Simulation summary

Compound; Case; Functional; Remark; log10 of the ratio of the uptake rate on H-terminated Si to that on SiO2 at 250 °C; log10 of the ratio of the uptake rate on H-terminated Si to that on SiO2 at 400 °C; log10 of the ratio of the uptake rate on H-terminated Si to that on SiO2 at 550 °C
H-terminated Si(100)-(2×1) (one H per dimer atom) vs. a-SiO2 (4.1 OH/nm²); "initial uptake of MoCl5 after the inhibitor trimethoxy(propyl)silane (100 Pa; a full layer wherever it stays), partial pressure of the precursor: 10 Pa"; transition-state theory on optB88-vdW//r2SCAN+rVV10 (no better than guessing on published processes); "r2SCAN+rVV10 missed its lab check on sticking probabilities; first steps on ideal surfaces, not a film's selectivity; one patch of a glass that a learned potential made; the slab has a lower form; this approach missed its lab check on selectivity; uptake on SiO2 may be too low"; 17.2; 13.5; -3.0